First-principles data

formula  case  theory  remark  energy of the initial state relative to the neutral dangling bond alone and H2 in the gas [eV]  energy of the transition state relative to the neutral dangling bond alone and H2 in the gas [eV]  energy of the final state relative to the neutral dangling bond alone and H2 in the gas [eV]  reaction energy from separated reactants to separated products [eV]
Si3≡C• dangling bond near the SiO2/4H-SiC polar-face interfaces, model 4  0.7 Å into the 4H-SiC from interface 2, the C face, (000-1), of 4H-SiC against SiO2, total charge 0, reaction: C• + H2 → C-H + H  r²SCAN+rVV10  one path at one site in one model; the same calculation in HSE06 missed its lab check  -0.10  0.30  0.04  0.21